{"compound": "rutile TaO2", "space_group": "P42/mnm", "method": "r2SCAN meta-GGA", "shear modulus [GPa]": 114, "Young's modulus [GPa]": 301}
{"compound": "B1 scandium monosulfide", "method": "r2SCAN meta-GGA", "magnetic moment [μB per atom]": 0.00}
{"compound": "Ni4Au2Si7", "space_group": "P-4m2", "method": "the RPA on the bulk modulus (on r2SCAN's orbitals)", "bulk modulus by the RPA [GPa]": 128}
{"compound": "strontium metaniobate(001) surface", "space_group": "No. 15", "method": "r2SCAN meta-GGA", "surface energy [J/m²]": 0.53}
{"compound": "MnBaRbO4", "space_group": "No. 62", "method": "r2SCAN+U", "volume [Å³ per atom]": 17.1}
{"compound": "HfTl4Te4", "space_group": "No. 148", "method": "r2SCAN+rVV10", "bulk modulus [GPa]": 28}
{"compound": "Fe2CeH6", "space_group": "No. 65", "method": "r2SCAN meta-GGA", "formation energy [eV per atom]": -0.26}
{"compound": "AlLa3S6", "space_group": "No. 36", "method": "HSE06 hybrid DFT", "calculated least direct gap [eV]": 3.09, "calculated band gap with spin-orbit coupling [eV]": 3.08}
{"compound": "TiAlFeO5", "space_group": "No. 36", "method": "r2SCAN+U", "magnetic moment [μB per atom]": 0.00}
{"compound": "AlInZnS4", "space_group": "No. 82", "method": "AFQMC on the volume (with the RPA's size correction)", "bulk modulus by AFQMC [GPa]": 46.9, "volume by AFQMC [Å³ per atom]": 22.28, "correction by AFQMC to the volume [%]": -1.9}
{"compound": "Rb3Au2Br", "space_group": "I4/mmm", "method": "r2SCAN meta-GGA", "shear modulus [GPa]": 6, "Young's modulus [GPa]": 15}
{"compound": "Ruddlesden-Popper Sr3Fe2O6", "space_group": "I4/mmm", "system": "(100) surface", "method": "r2SCAN+U", "surface energy [J/m²]": 0.96}
{"compound": "Li2Ta4O11", "space_group": "R-3c", "method": "G0W0@r2SCAN", "calculated excess of the least direct gap over the band gap by G0W0, before the exciton [eV]": 0.14}
{"compound": "AlMg2AgSe4", "space_group": "No. 31", "method": "r2SCAN meta-GGA", "density [g/cm³]": 4.06, "energy above competing phases [meV/atom]": -1, "cohesive energy [eV/atom]": 3.61}
{"compound": "Tm2Sn2O7", "space_group": "Fd-3m", "method": "r2SCAN meta-GGA", "density [g/cm³]": 8.36, "energy above competing phases [meV/atom]": -32}
{"compound": "ZrAsTe", "space_group": "No. 71", "method": "r2SCAN meta-GGA", "bulk modulus [GPa]": 69}
{"compound": "Ni6MnAs", "space_group": "No. 123", "method": "r2SCAN meta-GGA", "density [g/cm³]": 8.92, "energy above competing phases [meV/atom]": 31, "cohesive energy [eV/atom]": 4.40, "states at Fermi level [per eV per atom]": 0.54}
{"compound": "dititanium nitride", "space_group": "No. 162", "method": "derived from r2SCAN and from the RPA on formation and cohesion (on r2SCAN's orbitals)", "disagreement between the RPA's formation energy and the functional's [eV per atom]": 0.141}
{"compound": "NbMg2N3", "space_group": "No. 15", "method": "r2SCAN meta-GGA", "volume [Å³ per atom]": 10.4}
{"compound": "IrGa2", "space_group": "Cmcm", "method": "r2SCAN meta-GGA", "density [g/cm³]": 12.00, "energy above competing phases [meV/atom]": -2, "cohesive energy [eV/atom]": 4.77, "states at Fermi level [per eV per atom]": 0.17}
{"compound": "GaCoMg(211) surface", "space_group": "No. 91", "method": "r2SCAN meta-GGA", "surface energy [J/m²]": 1.32}
{"compound": "CaAgF3", "space_group": "R3c", "method": "r2SCAN meta-GGA", "volume [Å³ per atom]": 15.5}
{"compound": "Si2BP", "space_group": "I-42d", "system": "(101) surface", "method": "r2SCAN+rVV10", "surface energy [J/m²]": 1.97}
{"compound": "Pd5Ti3(111) surface", "space_group": "No. 123", "method": "r2SCAN meta-GGA", "surface energy [J/m²]": 1.79}